Simulation summary

[MACE-MPA-0 (machine-learned potential)] Fe2 P2 U1 (P4/nmm): bulk modulus = 173 GPa
[MVS] HoFe3Zn2 (P6/mmm): density of states within about 0.2 eV of the Fermi level = 0.769 states/eV per atom, spin polarisation near the Fermi level = -54.54 %, largest spin moment on one atom = 3.711 μB